1. zirconium mononitride [Fm3̄m], V_N–S complex, S at a site neighboring 6 Zr: PBEsol on rescaled r²SCAN geometries (remark: not checked against measurements; the lowest interstitial has a host atom off its site, which may take a high barrier to reach; in the undisturbed crystal it would dissolve less, bind to vacancies much more strongly and perhaps move faster; the small cell strains the interstitial, raising its energy) binding energy of interstitial S to the vacancy (positive if they attract, without zero-point energy) 6.16 eV, binding energy of interstitial S to the vacancy (positive if they attract, with zero-point energy from r2SCAN) 6.16 eV
2. c-elemental silicon, vacancy–Li defect pair (Va_Si–Liᵢ), charge +1, spin 1, about C3v symmetry, nucleus: Si with 3 Si at 2.32 to 2.35 Å and 1 Li at 2.48 Å, with the most spin, mean of 3 alike: PBEsol on HSE06 geometries (remark: the isotropic part lacks core polarization) isotropic ²⁹Si hyperfine coupling a -34.0 MHz, axial ²⁹Si hyperfine coupling b (A∥ = a + 2b) -16.1 MHz
3. Br-covered InP(110) at a coverage of 12.2 Br atoms/nm², starting from the clean surface, removal of one surface atom as InBr2(g), 1.47 nm² slab cell: rev-vdW-DF2//r²SCAN+rVV10 (remark: not checked against measurements; a rebuilt layer, which a real surface needn't reach; an upper bound) removal energy (at the easiest site found, with any ligands taken from the surface) 2.63 eV
4. TiO₂-terminated tetragonal SrTiO₃ (001), originally clean, after adsorbing 9.9 HF per square nanometre, 1.21 nm² slab cell: r²SCAN+rVV10 (remark: a rebuilt layer, which a real surface needn't reach; from a provisional projection) mean F-Ti ICOHP (added F bonded to 1 Ti) -4.94 eV, mean F-Ti bond order ICOBI (added F bonded to 1 Ti) 0.66
5. alpha-aluminium oxide [R3̄c], Y–vacancy defect pair (Y_Al–Va_O), total spin moment of 0 μB in the +2 charge state and 1 μB in the +1 charge state, with a metastable structure in the +2 charge state: HISS (remark: such values missed their lab check) vertical emission energy if radiative (electron capture at charge +2) 4.04 eV, vertical photoionization energy (electron release from charge +1) 6.98 eV, vertical emission energy if radiative (hole capture at charge +1) 2.47 eV, vertical photoionization energy (hole release from charge +2) 5.41 eV
6. atomic Ir adsorbate on Si-terminated IrSi(011), indexed with b < a < c, with a preadsorbed Si density of 15.3 per nm², slab cell with a surface area of 1.57 nm²: rev-vdW-DF2 (remark: the surface itself rearranges; an adsorbed state may be short-lived; the layer is metastable) net Bader charge on the adsorbate -1.60 e, work function change on adsorption 0.07 eV, highest harmonic wavenumber of the adsorbate 160 cm-1
7. zircon (ZrSiO₄), vacancy–vacancy defect pair (Va_O–Va_O), charge +1, spin 1/2, about C2v symmetry, nucleus: Zr with 7 O at 2.05 to 2.25 Å, 3.7 Å from the atom with the most spin, mean of 2 alike: DD-PBE0 on HSE06 geometries (remark: hardly checked against measurements for such a metal; the orbital term is left out, and may be large; the isotropic part lacks core polarization) axial ⁹¹Zr hyperfine coupling b (A∥ = a + 2b) -5.34 MHz
8. baddeleyite-type hafnium dioxide, Au dopant on a Hf site, net charge -3, off-centre Au in the optimised geometry, akin to an interstitial with an adjacent vacancy: DFT (r2SCAN) displacement of Au from the lattice site 1.19 Å
9. O-covered W(110) (0.50 ML, threefold sites, 2×1), surface W atom (bonded to O and 10 W, and to N of the adsorbate; 1.0 Å below the adsorbate-free surface's top heavy atom) beside the adsorbed product of the step SiH3(NiPr2) → SiH3* + NiPr2*, adsorbed at an areal density of 0.88/nm²: r²SCAN ΔSCF on r²SCAN+rVV10 geometries (remark: its lab check passed, but had no case like this; the product may have lower forms) core-level W 4f7/2 binding energy (from the Fermi level, calibrated to one measured line) 31.73 eV, core-level W 4f7/2 binding-energy shift (relative to the substrate's own line) 0.34 eV, initial-state part of the W 4f7/2 shift (relative to the substrate's own line) 0.44 eV, final-state (screening) part of the W 4f7/2 shift (relative to the substrate's own line) -0.10 eV
10. moly disilicide [I4/mmm], vacancy-mediated K diffusion, replacing silicon, with a silicon-site vacancy as its partner: DFT (r2SCAN) Bader charge of K (in the lowest state) 0.47 e, magnetic moment of K (in the lowest state) 0.03 μB, relaxation volume (in the lowest state) 8.3 Å³, shortest K-Mo distance (in the lowest state) 2.41 Å, shortest K-Si distance (in the lowest state) 2.69 Å
11. the reaction AlH(CH3)2* → Al(CH3)2* + H* on Al-terminated θ-CuAl2(001) precovered with 2.2 hfac per nm², 1.83 nm² cell, hfac: hexafluoroacetylacetonate: rev-vdW-DF2 (remark: the layer has a lower arrangement that the search missed; counts from the reactant's rearranged layer; the search may have missed a lower arrangement of the layer) Al-H distance in the transition state (breaking bond) 2.79 Å, magnitude of the transition state's imaginary frequency (rigid slab) 584 cm-1, net Bader charge on the adsorbate in the transition state -0.73 e, zero-point correction to the forward barrier -0.08 eV
12. oxidation of the Si–H bond in the silicon cluster model SiH(SiH₃)(OH)–H by aqueous H₂O₂, 3 more waters included explicitly, 1 mol dm⁻³ etchant, oxidation proceeds stepwise: DLPNO-CCSD(T)/CBS//B3LYP-D4 plus ωB97M-V/SMD solvation (remark: this method missed its lab check; the change with temperature is unreliable) log10 of the Eyring rate per bond in s⁻¹ (80 °C, 1 mol/L of etchant) -7.1
13. Al(111) (clean surface), ordered monolayer of the phosphonic acid C10H6F17O3P (R-PO(OH)2 → RPO3* + H2, R = 1H,1H,2H,2H-perfluorodecyl), grafting density 2.42 molecules/nm², 1 per simulation cell: rev-vdW-DF2 (remark: this kind of calculation missed its lab check; such changes were mostly too negative; a thicker slab binds a little more weakly) change in work function on coating 0.48 eV
14. surface reaction AlCl₂I* → AlClI* + Cl* over η2-CuAl(001) (Al/Cu termination, b < c < a setting): r²SCAN+rVV10//rev-vdW-DF2 (remark: the same calculation in rev-vdW-DF2 missed its lab check; the saddle is mainly another motion than the bond's breaking) activation barrier from the adsorbed reactant 0.63 eV, energy of the transition state relative to the gas-phase reactant -1.79 eV
15. 2×1-reconstructed Si₀.₅Ge₀.₅(100) surface, one Cl per dimer atom, etch step (*Si)GeCl3 + Cl(g) → *Si• + GeCl4(g) (Cl• breaking the last Ge-Si back bond, from the Ge side; once the site has reacted with 2 Cl2), Ge site with initial d(Ge–Cl) = 2.17, 2.18, 2.19 Å and d(Ge–Si) = 2.53 Å, 1.22 nm² supercell: rev-vdW-DF2//r²SCAN+rVV10 (remark: not checked against measurements; includes the strain of a crowded layer; one random arrangement of the alloy) desorption energy of the gaseous product 0.32 eV
16. the aqueous cleavage of the Mo-O bond of MoO2(OH)-OMoO2OH (a cluster model of MoO3) by HF, 6 further explicit waters, etchant at 1 mol/L, a path on which the metal first binds the new group: ωB97M-V/C-PCM//B3LYP-D4 (remark: this method missed its lab check; includes the metal's uptake of water; the metal may hold too few waters; forms with a further bridge, which can be much lower, were left out) Gibbs energy of the reactant complex relative to the separated reactants (25 °C) -22.2 kJ/mol, Gibbs energy of the first transition state relative to the separated reactants (Mo-F forms and H transfer, 25 °C) -19.1 kJ/mol, Gibbs energy of the first intermediate relative to the separated reactants (with the bond whole and a new group other than water on the metal, 25 °C) -63.5 kJ/mol, Gibbs energy of the second transition state relative to the separated reactants (H transfer, 25 °C) -7.7 kJ/mol, Gibbs energy of the second intermediate relative to the separated reactants (with the bond whole and a new group other than water on the metal, 25 °C) -29.8 kJ/mol, Gibbs energy of the third transition state relative to the separated reactants (Mo-O breaks, 25 °C) -0.7 kJ/mol